| Crystal | Space group | Case | Method | Density of electronic states g(E) within roughly 0.4 eV on either side of the Fermi level [states/eV per atom] |
|---|---|---|---|---|
| trigonal NbPt3S3Se5 | P3m1, no. 156 | [0001] axis strained by +2.25%, remaining dimensions unchanged | r2SCAN meta-GGA | 0.293 |